First-principles data

## gaseous SiMeI2, name: diiodo(methyl)silicon
ωB97X-D3(BJ) results
zero-point energy EZP: 1.066 eV
lowest normal-mode frequency (harmonic): 80 cm⁻¹
highest harmonic frequency ω_max: 3162 cm⁻¹

## C at an interstitial site near the interface between (112̄0)-oriented 4H-SiC and its SiO₂ overlayer, host: amorphous SiO₂, depth from interface 1: 2.2 Å, coordination at charge +2: 1 O + 1 Si, at charge -2: 1 O + 2 Si
HISS results
remark: one site in one model; includes a wider rearrangement of the stack; the same calculation in HSE06 missed its lab check
defect level (+1/0) above EV of 4H-SiC: 0.55 eV

## diamond cubic Si (Fd-3m), Pd on Si's site, net spin 0 μB at charge 0 and 1 μB at charge -1
HISS results
remark: the spin is unsure; the carrier changes its orbital on the way; such barriers missed their lab check, and real ones can be far lower
non-radiative electron-capture barrier by Marcus theory, starting from charge state 0: 0.07 eV

## amorphous In-Ga-Zn oxide (In:Ga:Zn = 2:1:1), O atom (bonded to 2 In and 1 Ga; 3.81 Å from the defect) at an O vacancy (charge 0; the missing O was bonded to 2 In and 1 Ga; nearest metals In at 1.6 Å, In at 1.8 Å, In at 2.7 Å, Ga at 2.8 Å and Ga at 3.4 Å)
DFT (r2SCAN) results
remark: not checked against measurements; a learned potential made the glass; with the core hole its sign may differ
O 1s binding energy shift without final-state effects, relative to the O average in the defect-free film: -0.45 eV
initial-state oxygen 1s core-electron binding energy minus that of the same atom without the defect: -0.13 eV

## GaN:B (4.17 cat%), layered hexagonal structure with the layers fixed flat, wz (0001) in-plane lattice, ε∥ = 0%, 1 SQS, Ga₄₆B₂N₄₈
HSE06 on r2SCAN+rVV10 geometries results
remark: not checked against measurements
relative energy with respect to the wurtzite film: 532.6 meV per formula unit

## SiH₃I(ads) → SiH₂I(ads) + H(ads) on Si-terminated NiSi₂(111)
harmonic transition-state theory on RPBE//rev-vdW-DF2 results
log10 of the reverse reaction rate per site in s⁻¹ at unit coverages and 300 °C: 2.0
log10 of the reactive sticking probability at 300 °C: -9.9

## two hcp ruthenium(0001) electrodes joined by 12.3 sulfur atoms per square nanometre, layers listed bottom to top, close-packed directions aligned
DFT (r2SCAN) results
remark: this method missed its lab check; an idealized interface
W_sep,min: 0.56 J/m²

## adsorbate layer of NH₂ on Al₃Ta(110) with Al termination, slab area 1.4 × 10⁻¹⁴ cm² per cell
rev-vdW-DF2 results
remark: the surface itself rearranges; at best metastable in rev-vdW-DF2; may be far too high, as forms that rebuild the surface were set aside
eΦ at an adsorbate coverage of 15.8 per nm²: 2.31 eV
Δq_Bader per adsorbate (mean, negative for electron gain) at 15.8 nm⁻²: -0.85 e

## methylated amorphous SiO2 (a model of SiOCH), with 2.8 Si-CH3 and 1.4 OH per nm², dicarbonyl(cyclopentadienyl)cobalt adsorbed, 1.45 nm² cell
r2SCAN+rVV10 results
remark: one patch of a glass that a learned potential made; the slab may have a lower form
supercell dipole moment change due to adsorption, positive when the positive end points to the vacuum: 0.03 e Å
adsorption-energy ZPE correction: 0.03 eV
ΔS_ads (harmonic, 250 °C, 1 bar): -183 J/(mol K)

## amorphous In-Ga-Zn-O (In:Ga:Zn = 4:2:3), O atom (bonded to 2 In and 2 Zn at 1.96 to 2.21 Å), sample 4, generated by quenching, no defect introduced
r2SCAN with semicore states results
remark: such values missed their lab check; a learned potential made the glass
C_Q(¹⁷O): 2.82 MHz

## Ni₂Si (Pnma, orthorhombic), P replacing Ni, Wyckoff 4c site of Ni, shortest interatomic distance 2.32 Å (to Si)
r2SCAN + defect scattering theory results
remark: not checked against measurements
average residual resistivity per at.% over crystal directions, dilute limit: 28.2 μΩ cm per at.%
a-axis residual resistivity per atomic percent in the dilute limit: 27.9 μΩ cm per at.%
Δρ0,b/c in the dilute limit: 23.8 μΩ cm per at.%
Δρ0,c per at.% in the dilute limit: 33.0 μΩ cm per at.%

## O interstitial in 5:1:6 (In:Ga:Zn) amorphous In-Ga-Zn oxide, at a site where it rests at charge 0 as a peroxide ion, with O bonded to In at 2.24 Å, In at 2.31 Å, Zn at 2.42 Å, and O bonded to In at 2.20 Å, In at 2.31 Å, In at 2.35 Å
HSE06 (relaxed in HSE06) results
remark: a learned potential made the glass; not checked against measurements, and a related check on crystals missed; one site in one model
(−1/0) CTL below the CBM: 0.18 eV
(−2/−1) CTL below the CBM: 1.11 eV
(−2/0) CTL above the VBM: 1.59 eV
acceptor ionization energy (−1/0): 2.06 eV
(−2/−1) CTL above the VBM: 1.13 eV

## gas-phase EI fragmentation pathway SeH(NCO) + e⁻ → [SeH]⁺ + NCO + 2e⁻
PBE0-D3(BJ)//ωB97X-D3(BJ) results
remark: not checked against measurements
thermochemical threshold at 0 K: 12.30 eV

## Σ3 (111̄)_1/(1̄1̄5)_2 ATGB (rotation axis [11̄0]) in diamond-cubic C
DFT (r2SCAN) results
remark: from thin grains and few k-points, so it can be tenths of an eV off; the two grains' band edges are offset, which narrows the gap; a lower structure may exist; the boundary was relaxed in a higher electronic state
highest occupied state energy referenced to the bulk valence-band maximum: -0.10 eV
lowest empty level relative to the bulk CBM: -2.56 eV

## MoI3 adsorbed on Mo(110)
RPBE//rev-vdW-DF2 results
remark: the same calculation in rev-vdW-DF2 missed its lab check on binding energies; a bond is so stretched that an adsorbate may be little more than its pieces; some starts fell apart, so it may be short-lived
adsorption Gibbs free energy ΔG_ads(T, p) at T = 200 °C and p = 10 Pa, harmonic approximation: -3.50 eV
adsorption Gibbs free energy ΔG_ads(T, p) at T = 300 °C and p = 10 Pa, harmonic approximation: -3.20 eV
adsorption Gibbs free energy ΔG_ads(T, p) at T = 400 °C and p = 10 Pa, harmonic approximation: -2.90 eV

## AlN (P6₃mc, hexagonal), ordered As-for-N substitution (1 per 8 N sites), wurtzite-type, uncharged Al₈N₇As cell in space group P3m1, [0001] tensile loading with all other stresses relaxed to zero
DFT (r2SCAN) results
strain energy at 1% tensile strain: 1.1 meV/atom
strain energy at 2.5% tensile strain: 6.9 meV/atom
strain energy at 5% tensile strain: 27.0 meV/atom
strain energy at 7.5% tensile strain: 59.4 meV/atom
strain energy at 8.8% tensile strain: 79.6 meV/atom
strain energy at 10% tensile strain: 101.9 meV/atom

## NiAl(110)/FE-ZrO₂(001) (Pca2_1)/NiAl(110) junction at zero bias (short circuit), 8 cation planes thick, CsCl-type NiAl strained to fit the film, abrupt single-domain model, polarization counted from cubic fluorite, at the interface that the polarization points away from
r2SCAN+rVV10 results
remark: not checked against measurements; the electrode is strained by up to 7.8%; an electrode reconstructed
interfacial O–Al contact density (O in the film, Al in the electrode): 7.5 per nm²
d_min(O_film–Al_electrode): 1.77 Å
mean interfacial bond length between film O and electrode Al: 1.80 Å
interfacial Zr–Al contact density (Zr in the film, Al in the electrode): 12.5 per nm²
d_min(Zr_film–Al_electrode): 3.26 Å
mean interfacial bond length between film Zr and electrode Al: 3.40 Å

## interstitial Co in p-OSG (SiCOH), CH3/Si = 2/3, in charge state +1, mean value across supercells
r2SCAN+rVV10 on r2SCAN geometries results
remark: not checked against measurements; the glass is a bond-switching model; a saddle is unconfirmed; a lower path may be missing
activation barrier for moving 10 Å from the ground-state site: 0.90 eV

## glassy GeO₂, reaction Ge-O + HF → Ge-F + H-O of one molecule with one Ge-O bond, a single 1.77 Å bond, picked for its low product energy, between the attacked Ge (bound to 4 O) and the leaving O (bound to 2 Ge, bond angle 114°)
r2SCAN on r2SCAN+rVV10 geometries results
remark: not checked against measurements; a learned potential made the glass
E(pre-reaction complex) − E(empty glass) − E(free molecule): -0.28 eV

## reaction cyclo[CH2CH2CH2CH2CH2]* → cyclo[CH2CH2CH2CH2CH]* + H* on Si-terminated TiSi(210) (axes b < c < a)
r2SCAN+rVV10//rev-vdW-DF2 results
remark: the same calculation in rev-vdW-DF2 missed its lab check
activation barrier relative to the adsorbed reactant: 1.00 eV
apparent activation barrier, referenced to the gas-phase reactant: 0.45 eV

## short-circuited Au/BaTiO₃/Au heterostructure (tetragonal P4mm film, all layers (001)-oriented), 16 cation layers, TiO₂-terminated bottom and BaO-terminated top, fcc Au strained to match the film, abrupt interfaces, single domain, polarization up after spontaneous reversal from down
TASK on r2SCAN+rVV10 geometries results
remark: the same calculation in HSE06 missed its lab check; sensitive to the k-mesh; a band edge is near the Fermi level in r2SCAN+rVV10, so carriers may spill into the film
EC − EF at the interface that the polarisation points away from: 0.33 eV
electron injection barrier at the electrode to which the polarization points: 0.50 eV
p-type Schottky barrier with polarisation pointing away from the interface: 2.30 eV
Φp (P pointing toward the interface): 2.13 eV

## a free-standing (0001) film of 2 cation layers cut from wurtzite (P63mc) ZnO, 2×2 cell, with 2 × (OH⁻ added on the positive face and H⁺ added on the negative face) per 36 Å² cell
PBEsol on r2SCAN+rVV10 geometries results
remark: not checked against measurements; sensitive to the arrangement of H
E_vac(P+ face) − E_vac(P− face): -0.88 eV

## hcp Ru(0001)/fcc Ir(111) interface, listed from the bottom up, strained by up to 0.3%, each crystal's close-packed rows turned from the last one's by 22°
DFT (r2SCAN) results
remark: this method missed its lab check; an idealized interface
Wad of the Ru/Ir interface with Ru below: 4.74 J/m²

## bare (100) face of TiN, reaction [C8H10N]* + Ru(EtCp)2 → EtCp* + [C8H10N]Ru(EtCp)* (Ru(EtCp)2 = bis(ethylcyclopentadienyl)ruthenium) at a full inhibitor layer of N,N-dimethylaniline (bound by PhNMe2 → C8H10N* + ½ H2; 2.2 per nm²), 1.78 nm² periodic slab, gas held at 10 Pa
transition-state theory on r2SCAN+rVV10 results
remark: not checked against measurements; from a constrained structure, not a true saddle; its electronic state is in doubt; the final products' energy is unknown; with estimated vibrations
log10 of the site-normalized net reaction rate in s⁻¹ at 150 °C, with competing channels neglected: -75.3
log10 of the site-normalized net reaction rate in s⁻¹ at 250 °C, with competing channels neglected: -61.1
log10 of the site-normalized net reaction rate in s⁻¹ at 350 °C, with competing channels neglected: -51.4

## freestanding (100)-oriented tetragonal Hf₀.₅Zr₀.₅O₂ (P42/nmc) thin film with a thickness of 8 cation layers, Miller indices referred to a 3.6 × 3.6 × 5.2 Å cell, alternating Hf and Zr planes, 2 H₂O adsorbed per 37 Å² cell on each surface
r2SCAN+rVV10 results
remark: not checked against measurements; sensitive to the arrangement of H; the k-mesh can miss a band edge
ionization energy averaged over both surfaces: 5.51 eV
electron affinity referenced to the mean vacuum level of the two surfaces: 0.86 eV
theoretical energy band gap (counting any surface states): 4.65 eV

## gaseous NtBu, name: tert-butylnitrene
ωB97M-V without VV10//ωB97X-D3(BJ) results
remark: not checked against measurements
static electronic polarizability (αxx + αyy + αzz)/3: 8.74 Å3

## reaction Ta(N(CH3)2)3(NH)* → Ta(N(CH3)2)2(NH)* + N(CH3)2* on N-terminated ε-TaN(10-11)
r2SCAN+rVV10//rev-vdW-DF2 results
remark: the same calculation in rev-vdW-DF2 missed its lab check; no saddle was found on the path
maximum energy along the proposed reaction path, relative to the adsorbed reactant: 0.45 eV

## atomic F adsorbed on Si-terminated Mo3Si(110)
rev-vdW-DF2 results
remark: this method missed its lab check
adsorption energy E_ads (negative = bound): -5.09 eV
formation energy relative to HF(g) and H₂(g): -1.20 eV

## short-circuited NbN(111)/Al₀.₆₇Sc₀.₃₃N(0001)/NbN(111) capacitor with a wurtzite film and Nb-terminated electrodes, tFE = 8 cation layers, ordered alloy (minority-cation zigzag chains), B1-NbN strained to match the FE, single domain, abrupt electrode/FE interfaces
LDA on r2SCAN+rVV10 geometries results
remark: the same calculation in HSE06 missed its lab check; the electrode is strained by up to 5.0%; a band edge may be pinned at the Fermi level
EC − EF at the interface that the polarisation points away from: 0.74 eV
electron injection barrier at the electrode to which the polarization points: 0.16 eV
p-type Schottky barrier with polarisation pointing away from the interface: 1.84 eV
Φp (P pointing toward the interface): 2.42 eV

## clean Cu(111), reaction Ru(EtCp)2 → C14H17Ru* + H* (by C-H scission; Ru(EtCp)2 = bis(ethylcyclopentadienyl)ruthenium) at a full inhibitor layer of hexafluoroacetylacetone (enol) (bound by Hhfac → C5HO2F6* + ½ H2; 2.7 per nm²), less one molecule per cell,, 1.48 nm² of surface per supercell
rev-vdW-DF2//r2SCAN+rVV10 results
remark: not checked against measurements; the inhibitors move aside, over an unknown barrier
reaction energy with the products still adsorbed, referenced to the separated reactants: -0.32 eV

## polar orthorhombic (Pca21) ZrO2 with Sr on 3.12% of the cation sites and compensating vacancies on 1.56% of the O sites, (001) film at -1% biaxial strain, one quasi-random Zr31SrO63 cell, uniform polarization reversal with oxygen crossing the cation planes, through Pbcm
HSE06 on r2SCAN+rVV10 geometries results
theoretical energy band gap (at the transition state): 4.89 eV

## perovskite SrTiO3 with 3 La for Sr and 3 Al for Ti in 8 formula units, one quasi-random cell, stress-free, space group P1, pseudocubic axes a ≤ b ≤ c, single domain at 0 K and fixed strain
DFT (PBEsol) results
remark: the same calculation in r2SCAN+rVV10 missed its lab check; omits the quantum motion that keeps real SrTiO3 non-polar
secant permittivity along b between ±1 MV/cm: 112
b-axis induced polarization at E = 1 MV/cm (stiffer bias polarity): 9.58 μC/cm2
energy stored per unit volume in a 1 MV/cm field along the stiffer of the ±b directions: 3.99 J/cm³
induced polarization ΔP at E = 1 MV/cm in the more polarizable sense of b: 10.10 μC/cm2
ESD at 1 MV/cm along b (softer bias polarity): 4.21 J/cm³